First-principles data

* gas-phase dissociation Ag(CNMe)⁺ → Ag + CNMe⁺, CNMe: methyl isocyanide: ωB97M-V//ωB97X-D3(BJ) (remark: not checked against measurements) dissociation energy at 0 K 6.43 eV
* dissociation of rearranged CClBr3⁺ into CClBr2 and Br⁺ in the gas phase: ωB97M-V//ωB97X-D3(BJ) (remark: not checked against measurements; the ion is at best metastable) dissociation energy at 0 K 3.80 eV
* the gas-phase dissociation SiF2Cl2⁻ → SiF2Cl + Cl⁻: ωB97M-V//ωB97X-D3(BJ) (remark: not checked against measurements) dissociation energy at 0 K 1.86 eV
* reaction HO2⁺(g) → O2⁺(g) + H(g), parent molecule: hydroperoxyl radical: ωB97M-V//ωB97X-D3(BJ) (remark: not checked against measurements) dissociation energy at 0 K 3.05 eV
* gas-phase dissociation SiMe2(SiH3)⁺ → SiMe2⁺ + SiH3: ωB97M-V//ωB97X-D3(BJ) (remark: not checked against measurements) dissociation energy at 0 K 3.52 eV
* the gas-phase dissociation IrCp(C2Me2)(CO)⁻ (rearranged) → Ir(C2Me2)(CO) + Cp⁻, C2Me2: 2-butyne: ωB97M-V//ωB97X-D3(BJ) (remark: not checked against measurements) dissociation energy at 0 K 2.14 eV
* reaction SiOCl⁺(g) → SiO⁺(g) + Cl(g): ωB97M-V//ωB97X-D3(BJ) (remark: not checked against measurements) dissociation energy at 0 K 3.99 eV
* gas-phase dissociation CF3CH=CF2⁻ → CF3CCF2⁻ + H, parent molecule: 1,1,3,3,3-pentafluoropropene: ωB97M-V//ωB97X-D3(BJ) (remark: not checked against measurements) dissociation energy at 0 K 2.06 eV
* gas-phase dissociation Ag(NH3)⁻ (in loosely held pieces) → Ag⁻ + NH3: ωB97M-V//ωB97X-D3(BJ) (remark: not checked against measurements) dissociation energy at 0 K 0.22 eV
* TaCl(NH2)⁻(g) → Ta(NH2)(g) + Cl⁻(g): ωB97M-V//ωB97X-D3(BJ) (remark: not checked against measurements; a ground state's spin is unsure) dissociation energy at 0 K 2.30 eV
* Mo(NH2)⁻ + F dissociation channel of isolated MoF(NH2)⁻: ωB97M-V//ωB97X-D3(BJ) (remark: not checked against measurements; a ground state's spin is unsure) dissociation energy at 0 K 5.80 eV
* reaction SbClBr⁺(g) → SbBr⁺(g) + Cl(g): ωB97M-V//ωB97X-D3(BJ) (remark: not checked against measurements) dissociation energy at 0 K 3.17 eV
* the gas-phase dissociation RuCpCl(CO)⁺ → RuCp(CO) + Cl⁺: ωB97M-V//ωB97X-D3(BJ) (remark: not checked against measurements) dissociation energy at 0 K 9.17 eV
* the gas-phase dissociation Mo(acac)⁺ → Mo⁺ + acac, acac: acetylacetonato: ωB97M-V//ωB97X-D3(BJ) (remark: not checked against measurements) dissociation energy at 0 K 4.74 eV
* gas-phase dissociation TiCl3(OtBu)⁻ → TiCl3⁻ + OtBu: ωB97M-V//ωB97X-D3(BJ) (remark: not checked against measurements) dissociation energy at 0 K 4.23 eV
* reaction CHFClBr⁺(g) → CHFCl⁺(g) + Br(g): ωB97M-V//ωB97X-D3(BJ) (remark: not checked against measurements) dissociation energy at 0 K 0.34 eV